- Y2MnGa3 [P6_3/mmc]: optB88-vdW (remark: doubtful: it includes the strain energy of another functional's geometry) energy of formation -0.47 eV/atom